Calculated properties

We ran PBE0-D3(BJ)//ωB97X-D3(BJ) on the process GaH2(OH2)(g) + e⁻ → GaH(OH2)(g) + H⁺(g) + 2e⁻ (remark: not checked against measurements) and found that its thermochemical threshold energy at 0 K is 15.42 eV.

When P-doped puckered GeS monolayer, P on the S sublattice, free-standing is calculated with r2SCAN+rVV10 (remark: such values missed their lab check), the transition level above valence band (+1/0) is -0.14 eV, the transition level below conduction band (+1/0) is 2.12 eV, the transition level relative to the vacuum level (+1/0) is -5.48 eV, the transition level above valence band (0/-1) is 0.83 eV, the transition level below conduction band (0/-1) is 1.15 eV and the transition level relative to the vacuum level (0/-1) is -4.51 eV.